Calculated properties

At the HSE06+D3 level, CdLiNaSe4Si [Pc] shows a calculated band gap of 2.79 eV.

According to r²SCAN+rVV10, HfK2O3 (001) [Immm] has a surface energy of 0.30 J/m2.

According to r²SCAN+rVV10, AlAsO4 [I41md] has an electrons' distance to the next band at their edge of 2.90 eV, a holes' least distance to the next band, among the states near their edge of 0.57 eV, a hole mass in the lightest direction of 1.25 mₑ, a hole mass in the heaviest direction of 1.93 mₑ, a distance from the holes' edge to the other spin's of 0.00 eV and a holes' distance to the next band at their edge of 0.64 eV.

At the DFT-r2SCAN level, Mo5N19Ti15 [P4/m] shows a density of 6.38 g/cm³, an energy above competing phases of 46 meV/atom, a cohesive energy of 6.42 eV/atom and a states at Fermi level of 0.39 per eV per atom.